Ca2CuAu4Al3 (P-4m2) by r2SCAN meta-GGA -> mean Bader basin volume (Ca) 14.3 Å³, mean Bader basin volume (Cu) 15.5 Å³, mean Bader basin volume (Au) 31.8 Å³, mean Bader basin volume (Al) 9.2 Å³
La2IrAu3Ge4 (P4mm) by r2SCAN meta-GGA -> mean Bader basin volume (La) 21.8 Å³, mean Bader basin volume (Ir) 23.1 Å³, mean Bader basin volume (Au) 23.2 Å³, mean Bader basin volume (Ge) 16.9 Å³
C15H16N2O6 (P21) by r²SCAN+rVV10 -> mean Bader basin volume (C) 8.5 Å³, mean Bader basin volume (H) 5.9 Å³, mean Bader basin volume (O) 16.2 Å³, mean Bader basin volume (N) 10.2 Å³
Mg2NiIrAs2 (Ibam) by r2SCAN meta-GGA -> mean Bader basin volume (Mg) 6.0 Å³, mean Bader basin volume (Ni) 12.9 Å³, mean Bader basin volume (Ir) 21.2 Å³, mean Bader basin volume (As) 25.8 Å³